With r2SCAN meta-GGA, we obtain for a stack of amorphous ZrO2 between Pt(111) electrodes (interface 1) (remark: one small model of the interface; the same calculation in HSE06 failed its lab check) an electron barrier from the Fermi level to the oxide's CBM of 2.41 eV.
Calculations on P on Si's site next to Ti on Si's site in β-Si3N4 (P63/m) (charge +1, C1 symmetry) with PBEsol at r²SCAN's lattice yield a mean distance from P to 4 N neighbours (for the defect's P) of 1.651 Å.
Calculations on the reaction CH2CCHC(CH2)O* → CH2CCHCCH2* + O* on Ni/Si-terminated NiSi(010) (axes b < a < c) with optB88-vdW//rev-vdW-DF2 (remark: not checked against measurements) yield a reaction energy (each species adsorbed separately) of -0.99 eV.
With CCSD(T)//ωB97X-D3(BJ), we obtain for the unimolecular decomposition of TaI₄(g) to TaI₃(g) and I(g) (remark: not checked against measurements; includes a large, rough spin-orbit shift; a ground state's spin is unsure) a bond dissociation energy at 0 K of 3.05 eV.